First-principles data

4H-SiC (P63mc), Bi on Si's site, 4H polytype, hexagonal (h) Si site, charge +1, no free-carrier scattering, 1e20 defects/cm³ by PBEsol (partly with r2SCAN force constants) + T-matrix and Boltzmann transport (remark: the same calculation in r2SCAN missed its lab check on dopants that give free carriers; the defect's scattering is probably a little low; from a small supercell, whose images affect the defect strongly) => 300 K lattice thermal conductivity k⊥c 133 W/m·K, lattice thermal conductivity along the c axis at 300 K 117 W/m·K